gas-phase dissociative electron attachment e⁻ + EtCOOH → CH3CH2CO⁻ + OH, parent molecule: propionic acid; B2GP-PLYP-D3(BJ)//ωB97X-D3(BJ) (remark: not checked against measurements); thermodynamic threshold energy at 0 K 4.28 eV
gas-phase dissociative ionization e⁻ + AcOnBu → CH3CH2CH2CH2OCO⁺ + CH3 + 2 e⁻, parent molecule: butyl acetate; B2GP-PLYP-D3(BJ)//ωB97X-D3(BJ) (remark: this method's mean absolute error is over its lab check's limit); thermodynamic threshold energy at 0 K 10.68 eV
gas-phase dissociative electron attachment e⁻ + SiH2(NMe2) → SiH(NMe2)⁻ + H; ωB97M-V//ωB97X-D3(BJ) (remark: not checked against measurements); thermodynamic threshold energy at 0 K 2.05 eV
the gas-phase dissociative electron attachment e⁻ + SiHMe2 → SiMe2⁻ + H; CCSD(T)//ωB97X-D3(BJ) (remark: not checked against measurements); thermodynamic threshold energy at 0 K 2.34 eV
dissociative electron capture by CrO yielding Cr⁻ + O in the gas phase; PBE0-D3(BJ)//ωB97X-D3(BJ) (remark: not checked against measurements); thermodynamic threshold energy at 0 K 3.81 eV
the gas-phase dissociative electron attachment e⁻ + RhCp(NH3) → Rh(NH3) + Cp⁻; ωB97M-V//ωB97X-D3(BJ) (remark: not checked against measurements); thermodynamic threshold energy at 0 K 1.46 eV
the gas-phase dissociative electron attachment e⁻ + LaHCl2 → LaHCl + Cl⁻; B2GP-PLYP-D3(BJ)//ωB97X-D3(BJ) (remark: not checked against measurements); thermodynamic threshold energy at 0 K 1.78 eV
gas-phase dissociative electron attachment e⁻ + B(SiMe3)Cl2 → BCl2⁻ + SiMe3; CCSD(T)//ωB97X-D3(BJ) (remark: not checked against measurements); thermodynamic threshold energy at 0 K 2.43 eV